First-principles data

Within r2SCAN+rVV10, the reaction Ta-O + HF → Ta-F + H-O of one molecule with one Ta-O bond in amorphous-phase Ta₂O₅ (reaction product at one 2.06 Å bond chosen for a low-energy saddle point, where the attacked Ta had 5 O neighbours and the leaving O had 2 Ta, its other bond lying at 139° to this one) (remark: a learned potential made the glass; other bonds change too; the attacked bond doesn't fully break) is found to have a Bader charge of the attacked Ta of 2.91 e, a Bader charge of the leaving O of -1.26 e, a Bader charge of the molecule's F of -0.75 e and a Bader charge of the transferred H of 0.68 e.

Within HSE06 (relaxed in HSE06), Cl_O in low-density a-InGaZnO₄ (5.53 g/cm³) (where the host O had bonds of 1.85 Å to Ga, 1.93 Å to Zn and 2.14 Å to In) (remark: a learned potential made the glass; not checked against measurements; one site in one model; the ion has left its site, so it's more like an interstitial near a neutral vacancy; includes a lasting rearrangement of the glass) is found to have a transition level below conduction band (+1/-1) of -0.21 eV.

gaseous CH2=CMeCOOMe (name: methyl methacrylate) was studied in PBE0-D3(BJ)//ωB97X-D3(BJ) (remark: not checked against measurements; the ion is at best metastable), where its anion vertical detachment energy equals 0.31 eV.

A substitutional Al impurity at the Si site neighboring an O interstitial in beta-Si₃N₄ (charge +1, spin 1, about C1 symmetry, nucleus: Si with 4 N at 1.71 to 1.78 Å, 1.78 Å from the atom with the most spin) was studied in PBEsol on HSE06 geometries, where its net spin on the atom (in its Voronoi cell) equals 0.001 electrons.